{"compound": "the aqueous oxidation of the Ge-Si bond of Ge(OH)3-SiH3 (a cluster model of SiGe) by H2O2 with HF", "system": "3 further explicit waters, etchant at 1 mol/L, its parts already together, multistep oxidation", "method": "ωB97M-V/SMD//B3LYP-D4", "remark": "this method missed its lab check", "electronic energy of the reactant complex relative to the separated reactants [kJ/mol]": -39.6, "electronic energy of the first transition state relative to the separated reactants (Si-F forms and 2 H transfers) [kJ/mol]": -5.8, "electronic energy of the first intermediate relative to the separated reactants (with the bond whole) [kJ/mol]": -44.4, "electronic energy of the second intermediate relative to the separated reactants (with the bond broken and nothing in its place) [kJ/mol]": -62.6, "electronic energy of the third transition state relative to the separated reactants (2 H transfers) [kJ/mol]": -59.0, "electronic energy of the third intermediate relative to the separated reactants (with the bond broken and nothing in its place) [kJ/mol]": -97.6}
{"compound": "F⁻-induced Ti–O bond scission in the TiO2 model cluster Ti(OH)2F-OTi(OH)3 in water", "system": "3 additional explicit waters, etchant concentration 1 mol/L, via initial coordination of the entering group to the metal", "method": "ωB97M-V/SMD//B3LYP-D4", "remark": "this method missed its lab check; includes the metal's uptake of water; the metal may hold too few waters; forms with a further bridge, which can be much lower, were left out", "electronic energy of the reactant complex relative to the separated reactants [kJ/mol]": -99.9, "electronic energy of the second intermediate relative to the separated reactants (with the bond whole and a new group other than water on the metal) [kJ/mol]": -123.2}
{"compound": "aqueous SiH2(GeH3)-GeH3 + OH⁻ reaction (Si–Ge cleavage, SiGe cluster model)", "system": "2 additional explicit water molecules, 1 M etchant, associative mechanism", "method": "ωB97M-V/SMD//B3LYP-D4", "remark": "this method missed its lab check", "electronic energy of the reactant complex relative to the separated reactants [kJ/mol]": -20.6, "electronic energy of the first transition state relative to the separated reactants (Si-O forms) [kJ/mol]": -14.3, "electronic energy of the first intermediate relative to the separated reactants (adduct) [kJ/mol]": -41.6, "electronic energy of the second transition state relative to the separated reactants (Si-Ge breaks) [kJ/mol]": -26.5, "electronic energy of the second intermediate relative to the separated reactants (with the bond broken and a new group on the center) [kJ/mol]": -54.4, "electronic energy of the third transition state relative to the separated reactants (H transfer) [kJ/mol]": -24.9}
{"compound": "aqueous Zn-Te scission with HBr as the etching species (Zn(OH)(H2O)2-TeH cluster for ZnTe)", "system": "1 M pre-complexed etchant, +3 explicit H2O, new metal-ligand bond forms first", "method": "ωB97M-V/SMD//B3LYP-D4", "remark": "this method missed its lab check; includes the metal's uptake of water; the metal may hold too few waters", "electronic energy of the reactant complex relative to the separated reactants [kJ/mol]": -134.0, "electronic energy of the first transition state relative to the separated reactants (Zn-Br forms) [kJ/mol]": -124.0, "electronic energy of the intermediate relative to the separated reactants (with the bond whole and a new group other than water on the metal) [kJ/mol]": -151.3, "electronic energy of the second transition state relative to the separated reactants (Zn-Te breaks) [kJ/mol]": -101.0, "electronic energy of the product complex relative to the separated reactants [kJ/mol]": -106.9}
{"compound": "the aqueous cleavage of the Ge-O bond of GeH(GeH3)2-OH (a cluster model of germanium) by OH⁻", "system": "3 further explicit waters, etchant at 1 mol/L, associative path", "method": "ωB97M-V/SMD//B3LYP-D4", "remark": "this method missed its lab check", "electronic energy of the reactant complex relative to the separated reactants [kJ/mol]": -49.9, "electronic energy of the first transition state relative to the separated reactants (Ge-O forms and H transfer) [kJ/mol]": -21.2, "electronic energy of the intermediate relative to the separated reactants (adduct) [kJ/mol]": -38.2, "electronic energy of the second transition state relative to the separated reactants (Ge-O breaks and H transfer) [kJ/mol]": -20.1, "electronic energy of the product complex relative to the separated reactants [kJ/mol]": -49.7}
{"compound": "H3PO4-assisted hydrolysis of the Si–O bond in the SiO2 cluster model SiF3-OSi(OSiH3)3 in aqueous solution", "system": "3 additional explicit water molecules, 1 M etchant, associative mechanism", "method": "ωB97M-V/SMD//B3LYP-D4", "remark": "this method missed its lab check", "electronic energy of the reactant complex relative to the separated reactants [kJ/mol]": -49.7, "electronic energy of the first intermediate relative to the separated reactants (adduct) [kJ/mol]": -72.1, "electronic energy of the second transition state relative to the separated reactants (H transfer) [kJ/mol]": -61.7, "electronic energy of the second intermediate relative to the separated reactants (adduct) [kJ/mol]": -80.0, "electronic energy of the third transition state relative to the separated reactants (2 H transfers) [kJ/mol]": -38.6, "electronic energy of the fourth transition state relative to the separated reactants (Si-O breaks) [kJ/mol]": -39.5}
{"compound": "aqueous Si-Ge scission with HF as the etching species (Si(GeH3)(SiH3)(OH)-GeH3 cluster for SiGe)", "system": "3 additional explicit water molecules, 1 M etchant, associative mechanism", "method": "ωB97M-V/SMD//B3LYP-D4", "remark": "this method missed its lab check", "electronic energy of the reactant complex relative to the separated reactants [kJ/mol]": -34.5, "electronic energy of the first transition state relative to the separated reactants (Si-F forms and 2 H transfers) [kJ/mol]": -0.4, "electronic energy of the first intermediate relative to the separated reactants (adduct) [kJ/mol]": -6.3, "electronic energy of the second transition state relative to the separated reactants (Si-Ge breaks) [kJ/mol]": 16.0, "electronic energy of the second intermediate relative to the separated reactants (with the bond broken and a new group on the center) [kJ/mol]": 12.2, "electronic energy of the third transition state relative to the separated reactants (2 H transfers) [kJ/mol]": 24.0}
{"compound": "aqueous cleavage of the Si-O bond of SiF3-OAl(OH)3⁻ (a cluster model of a silicate of Al) by HF with H3O⁺", "system": "3 extra explicit H2O, [preassociated etchant] = 1 M, associative mechanism", "method": "ωB97M-V/SMD//B3LYP-D4", "remark": "this method missed its lab check; includes the metal's uptake of water; the metal may hold too few waters; forms with a further bridge, which can be much lower, were left out", "electronic energy of the reactant complex relative to the separated reactants [kJ/mol]": -133.9, "electronic energy of the first transition state relative to the separated reactants (Si-F forms) [kJ/mol]": -119.7, "electronic energy of the first intermediate relative to the separated reactants (adduct) [kJ/mol]": -147.3, "electronic energy of the second transition state relative to the separated reactants (H transfer) [kJ/mol]": -107.3, "electronic energy of the second intermediate relative to the separated reactants (adduct) [kJ/mol]": -114.8, "electronic energy of the third transition state relative to the separated reactants (Si-O forms) [kJ/mol]": -109.8}
{"compound": "aqueous oxidation of the Si-H bond of SiH2(CH3)-H (a cluster model of hydrogen-rich SiC or SiCO) by H2O2", "system": "concerted oxidation with 3 additional explicit waters, etchant concentration 1 mol L⁻¹", "method": "ωB97M-V/SMD//B3LYP-D4", "remark": "this method missed its lab check", "electronic energy of the reactant complex relative to the separated reactants [kJ/mol]": -13.9, "electronic energy of the transition state relative to the separated reactants (Si-O forms, H-O forms, Si-H breaks and O-O breaks) [kJ/mol]": 102.0, "electronic energy of the product complex relative to the separated reactants [kJ/mol]": -457.7}
{"compound": "hydrolysis of the W–O bond in the WO3 cluster model WO2(OH)-OWO2OH by H2O in aqueous solution", "system": "hydrolytic cleavage in neat water with 2 additional explicit waters", "method": "ωB97M-V/SMD//B3LYP-D4", "remark": "this method missed its lab check; includes the metal's uptake of water; the metal may hold too few waters; forms with a further bridge, which can be much lower, were left out", "electronic energy of the reactant complex relative to the separated reactants [kJ/mol]": -96.7, "electronic energy of the transition state relative to the separated reactants (W-O breaks) [kJ/mol]": -74.0, "electronic energy of the product complex relative to the separated reactants [kJ/mol]": -70.5}
{"compound": "aqueous oxidation of the Si-P bond of SiH2(OH)-PH2 (a cluster model of phosphorus-doped silicon) by ClO⁻", "system": "microsolvated by 3 additional H2O, c(etchant) = 1 mol/L, oxidation in multiple steps", "method": "ωB97M-V/SMD//B3LYP-D4", "remark": "this method missed its lab check", "electronic energy of the reactant complex relative to the separated reactants [kJ/mol]": -42.2, "electronic energy of the first transition state relative to the separated reactants (Si-O forms) [kJ/mol]": -34.1, "electronic energy of the intermediate relative to the separated reactants (adduct) [kJ/mol]": -46.8, "electronic energy of the second transition state relative to the separated reactants (P-O forms, Si-P breaks and O-Cl breaks) [kJ/mol]": -18.4, "electronic energy of the product complex relative to the separated reactants [kJ/mol]": -454.8}
{"compound": "the aqueous cleavage of the Si-N bond of Si(OH)2F-NHSiH3 (a cluster model of silicon nitride) by F⁻ with NH4⁺", "system": "3 further explicit waters, etchant at 1 mol/L, its parts already together, associative path", "method": "ωB97M-V/SMD//B3LYP-D4", "remark": "this method missed its lab check", "electronic energy of the reactant complex relative to the separated reactants [kJ/mol]": -55.8, "electronic energy of the first transition state relative to the separated reactants (Si-F forms) [kJ/mol]": -44.0, "electronic energy of the first intermediate relative to the separated reactants (adduct) [kJ/mol]": -73.8, "electronic energy of the second transition state relative to the separated reactants (H transfer) [kJ/mol]": -33.9, "electronic energy of the second intermediate relative to the separated reactants (adduct) [kJ/mol]": -55.7, "electronic energy of the third transition state relative to the separated reactants (Si-N breaks and H transfer) [kJ/mol]": -42.4}
{"compound": "aqueous cleavage of the Si-O bond of Si(OH)2-O in the ring Si(OH)2O(SiH2O) (a cluster model of strained SiO2) by F⁻ with NH4⁺", "system": "3 extra explicit H2O, [preassociated etchant] = 1 M, associative mechanism", "method": "ωB97M-V/SMD//B3LYP-D4", "remark": "this method missed its lab check", "electronic energy of the reactant complex relative to the separated reactants [kJ/mol]": -58.3, "electronic energy of the first transition state relative to the separated reactants (Si-F forms) [kJ/mol]": -49.1, "electronic energy of the intermediate relative to the separated reactants (adduct) [kJ/mol]": -102.6, "electronic energy of the second transition state relative to the separated reactants (Si-O breaks) [kJ/mol]": -98.9, "electronic energy of the product complex relative to the separated reactants [kJ/mol]": -142.5}
{"compound": "Zr-O bond cleavage of cluster Zr(OH)3-OZr(OH)3 (modelling ZrO2) by aqueous oxalic acid", "system": "3 additional explicit waters, etchant concentration 1 mol/L, via initial coordination of the entering group to the metal", "method": "ωB97M-V/SMD//B3LYP-D4", "remark": "this method missed its lab check; includes the metal's uptake of water; the metal may hold too few waters; forms with a further bridge, which can be much lower, were left out", "electronic energy of the reactant complex relative to the separated reactants [kJ/mol]": -169.8, "electronic energy of the first transition state relative to the separated reactants (Zr-O forms) [kJ/mol]": -170.2, "electronic energy of the first intermediate relative to the separated reactants (with the bond whole and a new group other than water on the metal) [kJ/mol]": -202.1, "electronic energy of the second transition state relative to the separated reactants (Zr-O forms) [kJ/mol]": -195.8, "electronic energy of the second intermediate relative to the separated reactants (with the bond whole and a new group other than water on the metal) [kJ/mol]": -241.3, "electronic energy of the third transition state relative to the separated reactants (Zr-O breaks) [kJ/mol]": -192.3}
{"compound": "aqueous reaction of the OH⁻ ion with WO2(OH)-NHWO2OH (a model cluster for the oxidised surface of tungsten nitride) that breaks the W–N bond", "system": "3 extra explicit H2O, [etchant] = 1 M, hydrolysis pathway", "method": "ωB97M-V/SMD//B3LYP-D4", "remark": "this method missed its lab check; includes the metal's uptake of water; the metal may hold too few waters; forms with a further bridge, which can be much lower, were left out", "electronic energy of the reactant complex relative to the separated reactants [kJ/mol]": -214.8, "electronic energy of the transition state relative to the separated reactants (W-N breaks) [kJ/mol]": -192.1, "electronic energy of the product complex relative to the separated reactants [kJ/mol]": -275.0}
{"compound": "Sn-O bond breaking in Sn(OH)3-OGa(OH)2(H2O) by aqueous HF, as a cluster model of an oxide of In, Ga, Zn or Sn (IGZO, ITO and the like)", "system": "3 additional explicit waters, etchant concentration 1 mol/L, via initial coordination of the entering group to the metal", "method": "ωB97M-V/SMD//B3LYP-D4", "remark": "this method missed its lab check; includes the metal's uptake of water; the metal may hold too few waters; forms with a further bridge, which can be much lower, were left out", "electronic energy of the reactant complex relative to the separated reactants [kJ/mol]": -155.6, "electronic energy of the first transition state relative to the separated reactants (Sn-F forms and H transfer) [kJ/mol]": -112.1, "electronic energy of the second transition state relative to the separated reactants (Sn-O breaks and H transfer) [kJ/mol]": -126.6}
{"compound": "the aqueous cleavage of the Si-N bond of Si(OH)3-NHSi(NH2)3 (a cluster model of silicon nitride) by HF with H3O⁺", "system": "3 further explicit waters, etchant at 1 mol/L, its parts already together, associative path", "method": "ωB97M-V/SMD//B3LYP-D4", "remark": "this method missed its lab check", "electronic energy of the reactant complex relative to the separated reactants [kJ/mol]": -120.7, "electronic energy of the first transition state relative to the separated reactants (Si-F forms) [kJ/mol]": -97.2, "electronic energy of the first intermediate relative to the separated reactants (adduct) [kJ/mol]": -122.8, "electronic energy of the second transition state relative to the separated reactants (H transfer) [kJ/mol]": -84.0, "electronic energy of the second intermediate relative to the separated reactants (adduct) [kJ/mol]": -147.0, "electronic energy of the third transition state relative to the separated reactants (Si-N breaks) [kJ/mol]": -129.5}
{"compound": "Si-Si scission by F⁻(aq) (Si model cluster: SiF3-SiH2OH)", "system": "3 additional explicit water molecules, 1 M etchant, associative mechanism", "method": "ωB97M-V/SMD//B3LYP-D4", "remark": "this method missed its lab check", "electronic energy of the reactant complex relative to the separated reactants [kJ/mol]": -59.6, "electronic energy of the first transition state relative to the separated reactants (Si-F forms) [kJ/mol]": -54.7, "electronic energy of the first intermediate relative to the separated reactants (adduct) [kJ/mol]": -108.3, "electronic energy of the second transition state relative to the separated reactants (Si-O forms, Si-Si breaks and H transfer) [kJ/mol]": -33.5, "electronic energy of the second intermediate relative to the separated reactants (with the bond broken and a new group on the center) [kJ/mol]": -57.6, "electronic energy of the third transition state relative to the separated reactants (4 H transfers) [kJ/mol]": -30.6}
{"compound": "aqueous Ga-O scission with HBr as the etching species (Ga(OH)2(H2O)-OGa(OH)2(H2O) cluster for Ga2O3)", "system": "1 M pre-complexed etchant, +3 explicit H2O, new metal-ligand bond forms first", "method": "ωB97M-V/SMD//B3LYP-D4", "remark": "this method missed its lab check; includes the metal's uptake of water; the metal may hold too few waters; forms with a further bridge, which can be much lower, were left out", "electronic energy of the reactant complex relative to the separated reactants [kJ/mol]": -120.0, "electronic energy of the first transition state relative to the separated reactants (Ga-Br forms and H transfer) [kJ/mol]": -104.2}
{"compound": "Si nitride Si-N bond cleavage by H2PO4⁻ (Si(NH2)2(OH)-N(SiH3)2 cluster, aqueous phase)", "system": "3 additional explicit water molecules, 1 M etchant, associative mechanism", "method": "ωB97M-V/SMD//B3LYP-D4", "remark": "this method missed its lab check", "electronic energy of the reactant complex relative to the separated reactants [kJ/mol]": -54.2, "electronic energy of the first transition state relative to the separated reactants (Si-O forms) [kJ/mol]": -36.0, "electronic energy of the first intermediate relative to the separated reactants (adduct) [kJ/mol]": -41.9, "electronic energy of the second transition state relative to the separated reactants (H transfer) [kJ/mol]": -33.8, "electronic energy of the second intermediate relative to the separated reactants (adduct) [kJ/mol]": -94.8, "electronic energy of the third transition state relative to the separated reactants (H transfer) [kJ/mol]": -49.4}
{"compound": "oxidation of the Si–Si bond in the silicon cluster model SiH(OH)2-SiH3 by ClO⁻ in aqueous solution", "system": "microsolvated by 3 additional H2O, c(etchant) = 1 mol/L, oxidation in multiple steps", "method": "ωB97M-V/SMD//B3LYP-D4", "remark": "this method missed its lab check", "electronic energy of the reactant complex relative to the separated reactants [kJ/mol]": -59.0, "electronic energy of the first transition state relative to the separated reactants (Si-O forms) [kJ/mol]": -35.6, "electronic energy of the intermediate relative to the separated reactants (adduct) [kJ/mol]": -49.4, "electronic energy of the second transition state relative to the separated reactants (Si-O forms, Si-Si breaks and O-Cl breaks) [kJ/mol]": -30.6, "electronic energy of the product complex relative to the separated reactants [kJ/mol]": -604.3}
{"compound": "hydrolytic Ge–H scission in GeH3-H by H3O⁺ under acidic aqueous conditions", "system": "microsolvated by 3 additional H2O, c(etchant) = 1 mol/L, direct path without an adduct", "method": "ωB97M-V/SMD//B3LYP-D4", "remark": "this method missed its lab check", "electronic energy of the reactant complex relative to the separated reactants [kJ/mol]": -15.9, "electronic energy of the transition state relative to the separated reactants (Ge-O forms, Ge-H breaks and 2 H transfers) [kJ/mol]": 96.6, "electronic energy of the product complex relative to the separated reactants [kJ/mol]": -3.9}
{"compound": "wet-etch step in which HF2⁻(aq) breaks the Si-Si bond of Si(OH)3-Si(SiH3)(GeH3)2 (cluster model of SiGe)", "system": "3 additional explicit water molecules, 1 M etchant, associative mechanism", "method": "ωB97M-V/SMD//B3LYP-D4", "remark": "this method missed its lab check", "electronic energy of the reactant complex relative to the separated reactants [kJ/mol]": -63.7, "electronic energy of the first transition state relative to the separated reactants (Si-F forms) [kJ/mol]": -24.8, "electronic energy of the first intermediate relative to the separated reactants (adduct) [kJ/mol]": -48.0, "electronic energy of the second transition state relative to the separated reactants (Si-Si breaks) [kJ/mol]": -35.7, "electronic energy of the second intermediate relative to the separated reactants (with the bond broken and a new group on the center) [kJ/mol]": -62.0, "electronic energy of the third transition state relative to the separated reactants (H transfer) [kJ/mol]": -47.6}
{"compound": "cleavage of the Si–Si bond in the Si cluster model SiH2(SiH3)-SiH3 by HF in water", "system": "1 further explicit water, etchant at 1 mol/L, associative path", "method": "ωB97M-V/SMD//B3LYP-D4", "remark": "this method missed its lab check", "electronic energy of the reactant complex relative to the separated reactants [kJ/mol]": -10.4, "electronic energy of the first transition state relative to the separated reactants (Si-F forms and H transfer) [kJ/mol]": 103.0, "electronic energy of the second transition state relative to the separated reactants (Si-Si breaks and H transfer) [kJ/mol]": 103.4, "electronic energy of the product complex relative to the separated reactants [kJ/mol]": -93.1}